{"formula": "La4Cu3MoO12", "sg": "#11", "xc": "r2SCAN+U", "remark": "without scattering by spins", "BTE-calculated LTC along the a axis at 300 K using r2SCAN+U [W/m·K]": 1.47, "lattice contribution to the thermal conductivity along b at 300 K (Peierls–Boltzmann equation, r2SCAN with a Hubbard U correction) [W/m·K]": 2.24, "lattice thermal conductivity along the c axis at 300 K (BTE, r2SCAN+U) [W/m·K]": 1.65, "lattice thermal conductivity along the most conductive direction at 300 K (BTE, r2SCAN+U) [W/m·K]": 2.24, "r2SCAN+U BTE mean phonon thermal conductivity at 300 K neglecting phonon-isotope scattering [W/m·K]": 1.79}
{"formula": "CrO(PO4)", "sg": "#85", "xc": "r2SCAN+U+rVV10", "remark": "without scattering by spins", "BTE-calculated LTC along the a axis at 300 K using r2SCAN+U [W/m·K]": 16.22, "lattice contribution to the thermal conductivity along b at 300 K (Peierls–Boltzmann equation, r2SCAN with a Hubbard U correction) [W/m·K]": 16.22, "lattice thermal conductivity along the c axis at 300 K (BTE, r2SCAN+U) [W/m·K]": 3.87, "r2SCAN+U BTE mean phonon thermal conductivity at 300 K neglecting phonon-isotope scattering [W/m·K]": 12.15, "largest eigenvalue of the κ_lat tensor (r2SCAN+U+vdW, T = 300 K) [W/m·K]": 16.2}
{"formula": "MgCoSiO4", "sg": "#62", "xc": "r2SCAN+U", "remark": "without scattering by spins", "BTE-calculated LTC along the a axis at 300 K using r2SCAN+U [W/m·K]": 4.58, "lattice contribution to the thermal conductivity along b at 300 K (Peierls–Boltzmann equation, r2SCAN with a Hubbard U correction) [W/m·K]": 7.84, "lattice thermal conductivity along the c axis at 300 K (BTE, r2SCAN+U) [W/m·K]": 8.22, "lattice thermal conductivity along the most conductive direction at 300 K (BTE, r2SCAN+U) [W/m·K]": 8.22, "r2SCAN+U BTE mean phonon thermal conductivity at 300 K neglecting phonon-isotope scattering [W/m·K]": 6.96}
{"formula": "NiV2O6 (nickel metavanadate)", "sg": "#2", "xc": "r2SCAN+U", "remark": "without scattering by spins", "BTE-calculated LTC along the a axis at 300 K using r2SCAN+U [W/m·K]": 6.19, "lattice contribution to the thermal conductivity along b at 300 K (Peierls–Boltzmann equation, r2SCAN with a Hubbard U correction) [W/m·K]": 5.47, "lattice thermal conductivity along the c axis at 300 K (BTE, r2SCAN+U) [W/m·K]": 5.88, "lattice thermal conductivity along the most conductive direction at 300 K (BTE, r2SCAN+U) [W/m·K]": 6.80, "r2SCAN+U BTE mean phonon thermal conductivity at 300 K neglecting phonon-isotope scattering [W/m·K]": 5.80}
{"formula": "Na2Mg5Si4O14", "sg": "P-1", "xc": "r2SCAN+U", "BTE-calculated LTC along the a axis at 300 K using r2SCAN+U [W/m·K]": 3.40, "lattice contribution to the thermal conductivity along b at 300 K (Peierls–Boltzmann equation, r2SCAN with a Hubbard U correction) [W/m·K]": 2.75, "lattice thermal conductivity along the c axis at 300 K (BTE, r2SCAN+U) [W/m·K]": 2.84, "lattice thermal conductivity along the most conductive direction at 300 K (BTE, r2SCAN+U) [W/m·K]": 4.10, "r2SCAN+U BTE phonon MFP at 50% thermal conductivity accumulation at 300 K [nm]": 10.5, "r2SCAN+U BTE mean phonon thermal conductivity at 300 K neglecting phonon-isotope scattering [W/m·K]": 3.33}
{"formula": "Zn2WO4", "sg": "C2/c", "xc": "r2SCAN+U", "BTE-calculated LTC along the a axis at 300 K using r2SCAN+U [W/m·K]": 1.73, "lattice contribution to the thermal conductivity along b at 300 K (Peierls–Boltzmann equation, r2SCAN with a Hubbard U correction) [W/m·K]": 0.93, "lattice thermal conductivity along the c axis at 300 K (BTE, r2SCAN+U) [W/m·K]": 2.25, "lattice thermal conductivity along the most conductive direction at 300 K (BTE, r2SCAN+U) [W/m·K]": 2.32, "r2SCAN+U BTE phonon MFP at 50% thermal conductivity accumulation at 300 K [nm]": 13.1, "r2SCAN+U BTE mean phonon thermal conductivity at 300 K neglecting phonon-isotope scattering [W/m·K]": 1.67}
{"formula": "LiCo8O16", "sg": "#2", "xc": "r2SCAN+U+rVV10", "remark": "without scattering by spins", "BTE-calculated LTC along the a axis at 300 K using r2SCAN+U [W/m·K]": 34.73, "lattice contribution to the thermal conductivity along b at 300 K (Peierls–Boltzmann equation, r2SCAN with a Hubbard U correction) [W/m·K]": 31.00, "lattice thermal conductivity along the c axis at 300 K (BTE, r2SCAN+U) [W/m·K]": 64.47, "r2SCAN+U BTE mean phonon thermal conductivity at 300 K neglecting phonon-isotope scattering [W/m·K]": 45.60, "lattice thermal conductivity along the most conductive direction at 300 K (BTE, r2SCAN+U) [W/m·K]": 72.17}
{"formula": "Sr2Cu(AsO4)2", "sg": "C2/m", "xc": "r2SCAN+U", "remark": "without scattering by spins", "BTE-calculated LTC along the a axis at 300 K using r2SCAN+U [W/m·K]": 1.78, "lattice contribution to the thermal conductivity along b at 300 K (Peierls–Boltzmann equation, r2SCAN with a Hubbard U correction) [W/m·K]": 1.90, "lattice thermal conductivity along the c axis at 300 K (BTE, r2SCAN+U) [W/m·K]": 1.53, "lattice thermal conductivity along the most conductive direction at 300 K (BTE, r2SCAN+U) [W/m·K]": 1.90, "r2SCAN+U BTE mean phonon thermal conductivity at 300 K neglecting phonon-isotope scattering [W/m·K]": 1.76}
{"formula": "CrVO4 (chromium vanadate)", "sg": "#12", "xc": "r2SCAN+U", "remark": "without scattering by spins", "BTE-calculated LTC along the a axis at 300 K using r2SCAN+U [W/m·K]": 7.89, "lattice contribution to the thermal conductivity along b at 300 K (Peierls–Boltzmann equation, r2SCAN with a Hubbard U correction) [W/m·K]": 14.16, "lattice thermal conductivity along the c axis at 300 K (BTE, r2SCAN+U) [W/m·K]": 5.98, "lattice thermal conductivity along the most conductive direction at 300 K (BTE, r2SCAN+U) [W/m·K]": 14.16, "r2SCAN+U BTE mean phonon thermal conductivity at 300 K neglecting phonon-isotope scattering [W/m·K]": 9.39}
{"formula": "NaMnO2 (sodium manganese dioxide)", "sg": "#59", "xc": "r2SCAN+U", "remark": "without scattering by spins", "BTE-calculated LTC along the a axis at 300 K using r2SCAN+U [W/m·K]": 24.35, "lattice contribution to the thermal conductivity along b at 300 K (Peierls–Boltzmann equation, r2SCAN with a Hubbard U correction) [W/m·K]": 6.49, "lattice thermal conductivity along the c axis at 300 K (BTE, r2SCAN+U) [W/m·K]": 6.28, "lattice thermal conductivity along the most conductive direction at 300 K (BTE, r2SCAN+U) [W/m·K]": 24.35, "r2SCAN+U BTE mean phonon thermal conductivity at 300 K neglecting phonon-isotope scattering [W/m·K]": 12.38}
{"formula": "Ca3Mo2O7", "sg": "Cc", "xc": "r2SCAN+U", "remark": "without scattering by spins", "BTE-calculated LTC along the a axis at 300 K using r2SCAN+U [W/m·K]": 4.29, "lattice contribution to the thermal conductivity along b at 300 K (Peierls–Boltzmann equation, r2SCAN with a Hubbard U correction) [W/m·K]": 5.03, "lattice thermal conductivity along the c axis at 300 K (BTE, r2SCAN+U) [W/m·K]": 5.58, "lattice thermal conductivity along the most conductive direction at 300 K (BTE, r2SCAN+U) [W/m·K]": 5.58, "r2SCAN+U BTE mean phonon thermal conductivity at 300 K neglecting phonon-isotope scattering [W/m·K]": 5.00}
{"formula": "Sr2CuTeO6 (strontium copper tellurate)", "sg": "#87", "xc": "r2SCAN+U", "remark": "without scattering by spins", "BTE-calculated LTC along the a axis at 300 K using r2SCAN+U [W/m·K]": 3.08, "lattice contribution to the thermal conductivity along b at 300 K (Peierls–Boltzmann equation, r2SCAN with a Hubbard U correction) [W/m·K]": 3.08, "lattice thermal conductivity along the c axis at 300 K (BTE, r2SCAN+U) [W/m·K]": 2.40, "lattice thermal conductivity along the most conductive direction at 300 K (BTE, r2SCAN+U) [W/m·K]": 3.08, "r2SCAN+U BTE mean phonon thermal conductivity at 300 K neglecting phonon-isotope scattering [W/m·K]": 2.86}